DFT results

At the GGA-PBEsol level, the band of the Si-O stretch of OH bonded to Si (mixed with the bend of OH bonded to Si; motion of the slab's own bonds; the higher in wavenumber of 2 such; 2 modes per cell) at the reacting site before the step O-SiMe3* + AlMe2(OiPr) → O-AlMe(OiPr)* + SiMe4 (earlier: SiMe3(NMe2) binds at O-H and loses NMe2 as HNMe2) on α-cristobalite SiO2(101) with a single-silanol density of 4.9 nm⁻² (simulation cell of 1.6 nm²) shows a mean bond length ⟨r⟩ of the stretching bonds of 1.635 Å.

According to rev-vdW-DF2//r2SCAN+rVV10, the etch reaction BaF2(s) + 2 H(Me2amd)(g) → Ba(Me2amd)2(g) + 2 HF(g) (Me2amd = N,N'-dimethylacetamidinate) of BaF2 bulk [Fm-3m] (remark: only r2SCAN+rVV10 has a lab check's verdict) has an overall reaction energy per atom removed of 5.12 eV.

According to HSE06 hybrid DFT, the point defect I_As in cubic AlIn3As4 [P-43m] (ordered compound, μi set to the pure elements) (remark: not checked against measurements) has a defect formation energy at mid-gap of 0.63 eV, a q minimizing the formation energy E_f(q) at EF = Eg/2 above the VBM of 2 e and a defect formation energy at the valence band maximum (q = +2) of -0.41 eV.

According to optB88-vdW//rev-vdW-DF2, CH2 on Mo(110) precovered with 1.7 ethylbenzene molecules per nm² (1.75 nm² cell, PhEt: ethylbenzene) (remark: the same calculation in rev-vdW-DF2 missed its lab check on clean surfaces; the search may have missed a lower arrangement of the layer) has an E_form using CH4 gas and H2 gas as references of 0.29 eV.